r2SCAN run on Sc3InAlN5 (space group R3m) finished: CBM effective mass = 0.50 m_e
LDA run on ScLiO2 (space group R-3m) finished: CBM effective mass = 0.56 m_e
r2SCAN run on HgNa2S3SnTe (space group Cm) finished: CBM effective mass = 0.19 m_e
r2SCAN run on Al5AsN2P2 (space group I-4m2) finished: CBM effective mass = 0.36 m_e